First-principles data

- Zn₂Be₃Si₅N₁₀ in Pc, monoclinic: DFT-r2SCAN electronic contribution to the dielectric constant from r2SCAN 4.50
- Y₄As₂Se₃ in P3̄m1, trigonal: r2SCAN+D4 ρ 5.08 g cm⁻³, energy relative to competing phases 100 meV atom⁻¹
- MgZn₂Se₃ in Cmc2₁, orthorhombic: HSEsol volume per atom 23.5 Å^3/atom
- ReBr₃ in R3̄m, rhombohedral: r2SCAN+rVV10 shear modulus 8 GPa, tensile modulus 21 GPa
- KB4P5 in P2221: DFT-r2SCAN ρ 2.77 g cm⁻³, energy relative to competing phases 77 meV atom⁻¹, atomisation energy per atom 4.67 eV atom⁻¹
- Ca4La6IrPd39Al10 in Pmm2: DFT-r2SCAN ρ 9.27 g cm⁻³, energy relative to competing phases 23 meV atom⁻¹, atomisation energy per atom 4.74 eV atom⁻¹, DOS at the Fermi level 0.27 per eV per atom
- Hf₃TaC₄ in Pm3̄m, cubic, (100) facet: RPBE N adsorption energy (RPBE) 0.32 eV
- InV₂O₅ in Cmcm, orthorhombic, (100) facet: DFT-r2SCAN surface energy per unit area 1.08 J/m²
- Mn₂VAl in Fm3̄m, cubic: DFT-r2SCAN enthalpy of formation -0.36 eV atom⁻¹
- Na₃NbO₄ in C2/m, monoclinic: DFT-r2SCAN enthalpy of formation -2.44 eV atom⁻¹
- Bi₇SbO₁₂ in P1, triclinic: DFT-r2SCAN enthalpy of formation -1.29 eV atom⁻¹
- BaTb₂O₄ in C2/m, monoclinic: DFT-r2SCAN ρ 7.74 g cm⁻³, energy relative to competing phases 25 meV atom⁻¹